Calculated properties

formula, symmetry, case, theory, cleavage energy Ecl [J/m²]
WSTe, P3̄m1, "free-standing 2D crystal, 5 monolayers", PET-OMAD-S+D3(BJ) (machine-learned potential), 0.96
2H-SnS2, P-3m1, "sheet, 2 layers", PET-OMat-S+D3(BJ) (machine-learned potential), 0.32